| formula | symmetry | case | method | remark | result |
|---|---|---|---|---|---|
| orthorhombic dicopper oxide | Cmcm, #63 | - | r2SCAN+SOC | The undoped crystal's own electrons and holes change the coefficient by 10 μV/K or more up to 10¹⁸ per cm³ at 600 K and up to 10¹⁹ at 900 K, and the second set's often at heavier doping and lower temperature too. Those values, of which some even have their sign reversed, hang on the gap, and on giving electrons and holes the same relaxation time. r2SCAN usually makes a gap too narrow. HSE06 gives these bands a gap of 1.89 eV | a-axis Seebeck coefficient α_a (undoped, T = 600 K) -186 uV/K; a-axis Seebeck coefficient α_a (undoped, T = 900 K) -135 uV/K; undoped thermopower at 600 K with ∇T along b 386 uV/K; undoped thermopower at 900 K with ∇T along b 199 uV/K; Seebeck coefficient S_c of the undoped material at 600 K -270 uV/K; Seebeck coefficient S_c of the undoped material at 900 K -200 uV/K |
| 2H-AgCoO2 | P63/mmc | - | r2SCAN+U+SOC | - | intrinsic electron or hole concentration at 900 K 2.2e+16 cm⁻³ |
| MgRuF6 | R-3 | - | DFT-r2SCAN | without LO-TO splitting | top zone-centre optical mode 646 1/cm |
| kurgantaite SrCaB5O9Cl·H2O | - | - | DFT-r2SCAN | signs depend on the cell's orientation | piezoelectric stress coefficient e31 -0.13 C m⁻²; piezoelectric stress coefficient e32 -0.07 C m⁻²; piezoelectric stress coefficient e33 0.79 C m⁻²; piezoelectric stress coefficient e34 -0.11 C m⁻²; piezoelectric stress coefficient e35 0.09 C m⁻²; piezoelectric stress coefficient e36 -0.07 C m⁻² |
| orthorhombic Cd4Te3S | Pmm2, #25 | at a temperature of 300 K | r2SCAN+rVV10 | - | phononic part of the thermal conductivity for heat flow along the crystallographic a axis 3.5 W/m·K; LTC along the b-axis 2.9 W/m·K; lattice thermal conductivity along the c axis 2.9 W/m·K |
| PbFCl-type calcium hydride bromide | - | at a temperature of 300 K | r2SCAN+rVV10 | - | phonon frequency below which 50% of the heat is carried 63 1/cm; phonon frequency below which 90% of the heat is carried 157 1/cm |
| monoclinic potassium lanthanum bismuth telluride K2LaBiTe4 | P2/m, #10 | at a temperature of 300 K | r2SCAN+rVV10 | - | phonon frequency below which 50% of the heat is carried 34 1/cm; phonon frequency below which 90% of the heat is carried 93 1/cm |
| rhombohedral ZnGaAsS | R3m, #160 | - | DFT-r2SCAN | - | E_f -0.68 eV atom⁻¹ |
| tetragonal K4CdV5O15Cl | P4, #75 | - | DFT-r2SCAN | - | vibrational frequency with the highest IR intensity 699 1/cm; I_IR of the strongest band 8523 km/mol; IR intensity summed over all modes 23280 km/mol; highest infrared-active longitudinal optical mode frequency 1050 1/cm |
| trigonal Ac2O2Se | P-3m1, #164 | at a temperature of 300 K | DFT-r2SCAN | - | phonon frequency below which 50% of the heat is carried 56 1/cm; phonon frequency below which 90% of the heat is carried 107 1/cm |
| BiMgO3 | Pnma | - | HSE06+SOC | - | relaxation-time-normalized electrical conductivity of the undoped crystal parallel to the a axis at 300 K 96 ×10¹⁸ per Ω m s; relaxation-time-normalized electrical conductivity of the undoped crystal parallel to the a axis at 600 K 140 ×10¹⁸ per Ω m s; relaxation-time-normalized electrical conductivity of the undoped crystal parallel to the a axis at 900 K 160 ×10¹⁸ per Ω m s; intrinsic σ/τ along b at 300 K 21 ×10¹⁸ per Ω m s; intrinsic σ/τ along b at 600 K 24 ×10¹⁸ per Ω m s; intrinsic σ/τ along b at 900 K 26 ×10¹⁸ per Ω m s |
| α-dicerium trisulfide | - | at a temperature of 300 K | DFT-r2SCAN | - | frequency below which phonons contribute 50% of κ_L in 100 nm grains 63 1/cm; frequency below which phonons contribute 90% of κ_L in 100 nm grains 134 1/cm |
| Bi12SnO20 | I23 | - | DFT-r2SCAN | - | effective LO phonon energy ħω_LO 46 meV |
| Sr6Y2Al4O15 | C2 | holes | HSE06+SOC | The holes are so heavy that they may hop rather than move in bands, which the calculation assumes | maximum power factor per unit relaxation time (PF/τ) at 300 K 4.1 ×10¹⁰ W/(m K² s); maximum power factor per unit relaxation time (PF/τ) at 600 K 5.1 ×10¹⁰ W/(m K² s); maximum power factor per unit relaxation time (PF/τ) at 900 K 5.5 ×10¹⁰ W/(m K² s) |
| rhombohedral cobalt gold oxide CoAuO2 | R-3m, #166 | at a temperature of 300 K | r2SCAN+U | - | median phonon MFP for thermal transport 100 nm; median speed of heat-carrying phonons 3.8 km s⁻¹; median heat-carrier lifetime 22 ps |
| cubic magnesium cadmium selenide Mg3CdSe4 | P-43m, #215 | - | r2SCAN+rVV10 | - | isochoric specific heat capacity (298 K) 0.370 kJ/(kg K) |